DFT results

r2SCAN+D4 gives Li2CdO2 (P-4m2) a formation energy of -1.66 eV per atom.
PBE gives γ′-Fe4N a formation energy of -0.03 eV per atom. Measurements on it find a formation enthalpy of -11.09 kJ/mol (298 K).
r²SCAN predicts that MgAl2B6 (No. 191) has a formation energy of -0.14 eV per atom.
rev-vdW-DF2 predicts that WB2Se3S (No. 156) has a formation energy of -0.38 eV per atom.
r²SCAN predicts that Mg4Cd2In2Te (P-3m1) has a formation energy of -0.04 eV per atom.
r²SCAN predicts that cubic perovskite SrPdH3 (NM calculation) has a formation energy of -0.58 eV per atom.
HSE06 gives TlSbO2 (No. 99) a formation energy of -0.96 eV per atom.
r²SCAN predicts that La6CuZn (No. 123) has a formation energy of -0.13 eV per atom.
r²SCAN predicts that BaO (Cmcm) has a formation energy of -2.71 eV per atom. In the lab, BaO (Fm-3m) shows a formation enthalpy of -133 kcal/mol, or -2.884 eV/atom (291 K).
r2SCAN+rVV10 predicts that TlICl (No. 129) has a formation energy of -0.76 eV per atom.
r2SCAN+rVV10 gives AgNO3·H2O (No. 5) a formation energy of -0.60 eV per atom.
r²SCAN predicts that CaCrN2 (No. 122) has a formation energy of -0.92 eV per atom.